W-for-Ni substitution at the Σ9 (221)[1-10] STGB of CsCl-type NiAl (one impurity atom per 0.74 nm²) was studied in RPBE (remark: not checked against measurements), where its energy change on moving the solute from a substitutional site in bulk NiAl to the most stable segregation site equals -0.64 eV.